Calculated properties

m-ZrO2(-111) hydroxylated with 4.5 bridging OH nm⁻², bis(cyclopentadienyl)dihydridomolybdenum adsorbed, 10 Pa gas pressure, 1.33 nm² cell by transition-state theory on rev-vdW-DF2//r2SCAN+rVV10 (remark: not checked against measurements; includes a rearrangement of the surface) => log10 of the equilibrium fractional coverage by the intact molecule, ignoring reactions (250 °C) -6.0
the gas-phase dissociative electron attachment e⁻ + SiH2(CF3) → SiH2⁻ + CF3 by PBE0-D3(BJ)//ωB97X-D3(BJ) (remark: not checked against measurements) => thermochemical threshold energy at 0 K 1.44 eV
hafnon (hafnium silicate), phosphorus incorporated on the silicon sublattice (P_Si), ground-state configuration in each charge state by HSE06 (remark: not checked against measurements) => transition level above valence band (+1/-1) 5.75 eV, pressure coefficient of the transition level's height above the valence band (+1/-1) 21 meV/GPa, pressure coefficient of the transition level's depth below the conduction band (+1/-1) 4 meV/GPa
gas-phase dissociative electron attachment e⁻ + Zn(OH)(iPr-amd) → Zn(OH) + iPr-amd⁻, iPr-amd: N,N'-diisopropylacetamidinato by PBE0-D3(BJ)//ωB97X-D3(BJ) (remark: not checked against measurements) => thermochemical threshold energy at 0 K 1.83 eV